La3BiO4Cl4 (space group I4mm)
functional: HSE06@PBE
computed bandgap energy: 5.2 eV

Pb2TiSnO6 (space group Pmm2)
functional: PBEsol
atomic volume: 13 Å^3/atom

GeSi7 (space group Cm), input geometry with Cm symmetry
functional: PBEsol
total-energy difference E − E_P1: -0.14 meV/atom

ZrNbCN (space group P4mm), -1.5% biaxial strain parallel to (001)
functional: PBE
remark: doubtful
energy difference ΔE with respect to the unstrained lattice: 11.60 meV/atom